Computed values

the gas-phase reaction Cr(Me-amd)3 + H2O → Cr(OH)(Me-amd)2 + HMe-amd, Me-amd: N,N'-dimethylacetamidinato | transition-state theory on ωB97M-V//PBE0-D3(BJ) (remark: not checked against measurements; the saddle lies below the separated products; a lower saddle may have been missed; the barrier from the reactants' complex may be much higher) | log10(k_obs/s⁻¹) under pseudo-first-order conditions, 100 Pa co-reactant, 200 °C: -2.2 | log10(k_obs/s⁻¹) under pseudo-first-order conditions, 100 Pa co-reactant, 300 °C: -1.6 | log10(k_obs/s⁻¹) under pseudo-first-order conditions, 100 Pa co-reactant, 400 °C: -1.2
gas-phase reaction SiHMe(OEt)2 + NH3 → SiH(NH2)(OEt)2 + CH4 | transition-state theory on PBE0-D3(BJ) (remark: not checked against measurements; the barrier from the reactants' complex may be much higher) | log10(k_obs/s⁻¹) under pseudo-first-order conditions, 100 Pa co-reactant, 200 °C: -19.0 | log10(k_obs/s⁻¹) under pseudo-first-order conditions, 100 Pa co-reactant, 300 °C: -15.4 | log10(k_obs/s⁻¹) under pseudo-first-order conditions, 100 Pa co-reactant, 400 °C: -12.9
gas-phase reaction MoCl4(thf)2 + SiH4 → MoHCl3(thf)2 + SiH3Cl, thf: tetrahydrofuran | transition-state theory on ωB97M-V//PBE0-D3(BJ) (remark: not checked against measurements; oxidative addition wasn't searched) | log10(k_obs/s⁻¹) under pseudo-first-order conditions, 100 Pa co-reactant, 200 °C: -5.8 | log10(k_obs/s⁻¹) under pseudo-first-order conditions, 100 Pa co-reactant, 300 °C: -4.4 | log10(k_obs/s⁻¹) under pseudo-first-order conditions, 100 Pa co-reactant, 400 °C: -3.3
gas-phase reaction Sb(OtBu)3 + H2O → Sb(OH)(OtBu)2 + tBuOH | transition-state theory on PBE0-D3(BJ) (remark: not checked against measurements; the barrier from the reactants' complex may be much higher) | log10(k_obs/s⁻¹) under pseudo-first-order conditions, 100 Pa co-reactant, 200 °C: -2.9 | log10(k_obs/s⁻¹) under pseudo-first-order conditions, 100 Pa co-reactant, 300 °C: -2.2 | log10(k_obs/s⁻¹) under pseudo-first-order conditions, 100 Pa co-reactant, 400 °C: -1.6
the gas-phase reaction ZrCp(NMe2)3 + HF → ZrF(NMe2)3 + CpH | transition-state theory on PBE0-D3(BJ) (remark: not checked against measurements; the barrier from the reactants' complex may be much higher) | log10(k_obs/s⁻¹) under pseudo-first-order conditions, 100 Pa co-reactant, 200 °C: -0.6 | log10(k_obs/s⁻¹) under pseudo-first-order conditions, 100 Pa co-reactant, 300 °C: 0.0 | log10(k_obs/s⁻¹) under pseudo-first-order conditions, 100 Pa co-reactant, 400 °C: 0.4
the gas-phase reaction BiF3 + H2O → BiF2(OH) + HF | transition-state theory on ωB97M(2)//PBE0-D3(BJ) (remark: not checked against measurements; the saddle lies below the separated products; the barrier from the reactants' complex may be much higher) | log10(k_obs/s⁻¹) under pseudo-first-order conditions, 100 Pa co-reactant, 200 °C: 1.4 | log10(k_obs/s⁻¹) under pseudo-first-order conditions, 100 Pa co-reactant, 300 °C: 1.6 | log10(k_obs/s⁻¹) under pseudo-first-order conditions, 100 Pa co-reactant, 400 °C: 1.8
the gas-phase reaction HfCp2Me2 + H2O → HfCp2Me(OH) + CH4 | transition-state theory on CCSD(T)//PBE0-D3(BJ) (remark: not checked against measurements; the barrier from the reactants' complex may be much higher) | log10(k_obs/s⁻¹) under pseudo-first-order conditions, 100 Pa co-reactant, 200 °C: -2.7 | log10(k_obs/s⁻¹) under pseudo-first-order conditions, 100 Pa co-reactant, 300 °C: -2.0 | log10(k_obs/s⁻¹) under pseudo-first-order conditions, 100 Pa co-reactant, 400 °C: -1.4
the gas-phase reaction Ta(OtBu)5 + H2S → Ta(OtBu)4(SH) + tBuOH | transition-state theory on ωB97M(2)//PBE0-D3(BJ) (remark: not checked against measurements; the saddle lies below the separated products; the barrier from the reactants' complex may be much higher) | log10(k_obs/s⁻¹) under pseudo-first-order conditions, 100 Pa co-reactant, 200 °C: 0.6 | log10(k_obs/s⁻¹) under pseudo-first-order conditions, 100 Pa co-reactant, 300 °C: 0.8 | log10(k_obs/s⁻¹) under pseudo-first-order conditions, 100 Pa co-reactant, 400 °C: 0.9